DFT results

At the r²SCAN level, ScAg2Au (space group Pmmn) shows an avg. Bader charge (Sc) of 1.66 e, an avg. Bader charge (Ag) of -0.32 e and an avg. Bader charge (Au) of -1.02 e.
At the r2SCAN+rVV10 level, Ba2Br6KRb (space group R3, no. 146) shows an avg. Bader charge (Rb) of 0.85 e, an avg. Bader charge (K) of 0.85 e, an avg. Bader charge (Ba) of 1.57 e and an avg. Bader charge (Br) of -0.81 e.